RPBE//rev-vdW-DF2 gives the reaction AlH3(N(CH3)3)* → AlH3* + N(CH3)3* on Mo(110) carrying 5.3 preadsorbed Br per nm² (1.12 nm² surface supercell) (remark: the layer rearranges into a higher form than its reference, and a lower one may exist; the clean surface was searched harder than the layer; only an estimate, as no saddle converged) a transition-state energy relative to that on the clean surface, both referenced to the gas phase of 0.87 eV.